DFT-LDA gives AlNiTe2Br2 (space group P-1, #2) (remark: doubtful: it includes the strain energy of another functional's geometry) an enthalpy of mixing ΔH_mix from the C2/m end members NiTeBr and AlTeBr of -11.08 meV per atom.